Computed values

a-HfO₂ on a-InGaZn₄O₇, O atom (bonded to 3 Hf at 2.02 to 2.38 Å and 1 Zn at 2.04 Å; 1.4 Å from the defect's centre; 3.5 Å into the amorphous HfO2 from the interface) at an O vacancy (charge +2; 3.1 Å into the amorphous HfO2 from the interface) in a stack | HSE06 (remark: one small model of the interface; includes a wider rearrangement of the stack) | q_IAO(O) in the ground state -0.91 e
a-Al₂O₃ on a-InGaZnO₄, O atom (bonded to 3 In at 2.06 to 2.19 Å and 1 Zn at 2.13 Å; 3.3 Å from the defect's centre; 5.1 Å into the amorphous InGaZnO4 from the interface) at an O vacancy with added N (charge -1; 2.5 Å into the amorphous InGaZnO4 from the interface) in a stack | HSE06 (remark: one small model of the interface; includes a wider rearrangement of the stack) | q_IAO(O) in the ground state -0.93 e
amorphous Al₂O₃ layer on beta-Ga₂O₃(2̄01), O atom (bonded to 4 Ga at 1.85 to 2.17 Å; 5.0 Å from the defect's centre; 3.4 Å into the β-Ga2O3 from the interface) at an O vacancy (charge 0; 3.1 Å into the β-Ga2O3 from the interface) in a stack | HSE06 (remark: one small model of the interface; the glass has partly ordered) | q_IAO(O) in the ground state -0.75 e
a-Al₂O₃ on a-In₃GaZn₂O₈, O atom (bonded to 1 H at 0.97 Å, 1 Al at 2.08 Å, 1 Zn at 2.08 Å and 1 Ga at 2.12 Å; bonded to the added H; 0.6 Å into the amorphous In3GaZn2O8 from the interface) at Ti on In's site with added H (charge +2; 1.9 Å into the amorphous In3GaZn2O8 from the interface) in a stack | HSE06 (remark: one small model of the interface) | q_IAO(O) in the ground state -0.84 e